First-principles data

BaSrTi2O6 (P4mm), N substituting for O (site 4 of 4), 4.17% N by DFT-r2SCAN -> total spin magnetic moment of the cell 1 μB, maximum atom-resolved spin moment 0.467 μB
spinel nickel germanate by rigid-ion Morse (force field) -> average volume per atom 10.1 Å^3/atom